r2SCAN predicts that Cr4Sn in I4/m (remark: doubtful: the reference from which the result counts may be unsound) has an E_f of 0.4 eV atom⁻¹. MS0 predicts that In4Al3N2As5 in R3m (remark: doubtful: it includes the strain energy of another functional's geometry) has an E_f of -0.2 eV atom⁻¹. PET-OMat-S (machine-learned potential) predicts that YCrRh6 in P4/mmm has an E_f of -0.3 eV atom⁻¹. LDA gives C14H14NiO16 in P-1 (remark: doubtful: it includes the strain energy of another functional's geometry) an E_f of -0.9 eV atom⁻¹. PBEsol gives ordered In0.6Al0.4P0.8As0.2 in Imm2 an E_f of -0.3 eV atom⁻¹. r2SCAN predicts that Nb2CoAl3 in Cmmm has an E_f of -0.3 eV atom⁻¹. rVV10 predicts that BSeS in P-1 has an E_f of -0.2 eV atom⁻¹. RPA@r2SCAN predicts that LiMgPtPb in F-43m (remark: doubtful: it includes the strain energy of another functional's geometry) has an E_f of -0.5 eV atom⁻¹. r2SCAN predicts that Ga6AlN3Sb4 in Imm2 has an E_f of 0.1 eV atom⁻¹. r2SCAN predicts that Ga5N2As3 in R3m has an E_f of -0.2 eV atom⁻¹. PBEsol gives ScRhCoSi2 in F222 (remark: doubtful: it relaxed to a cell whose proportions differ from the given one's by over 8%) an E_f of -1.0 eV atom⁻¹. WC gives LiZrPdIn in P-43m (remark: doubtful: it includes the strain energy of another functional's geometry) an E_f of -0.5 eV atom⁻¹. MACE-MPA-0 (machine-learned potential) gives ordered RbKZnSn0.5Si0.5 in Amm2 an E_f of -0.1 eV atom⁻¹. WC predicts that CoGaGe in P4/nmm (remark: doubtful: it includes the strain energy of another functional's geometry) has an E_f of -0.3 eV atom⁻¹. PBEsol predicts that PdCuSn in P4/nmm has an E_f of -0.3 eV atom⁻¹. r2SCAN+D3(BJ) predicts that C2H6Hg in P21/c has an E_f of -0.1 eV atom⁻¹. RPA@r2SCAN gives BaSrHgSn in F-43m an E_f of -0.7 eV atom⁻¹. vdW-DF2 predicts that palladium(II) selenide in R-3m has an E_f of -0.2 eV atom⁻¹. MACE-MPA-0 (machine-learned potential) gives Sc6SiC in P2/m an E_f of -0.2 eV atom⁻¹. r2SCAN predicts that Y5SeP4 in R-3m has an E_f of -2.0 eV atom⁻¹. PBEsol predicts that BaLaFeNbO6 in Cm has an E_f of -2.8 eV atom⁻¹. SevenNet-0 (machine-learned potential) gives Ca3SnO5 in I4/mcm an E_f of -2.3 eV atom⁻¹. MACE-MPA-0 (machine-learned potential) gives GeSnSTe in P4/mmm an E_f of -0.1 eV atom⁻¹. r2SCAN+D4 predicts that As4Te3 in R-3m (remark: doubtful: it includes the strain energy of another functional's geometry) has an E_f of 0.0 eV atom⁻¹.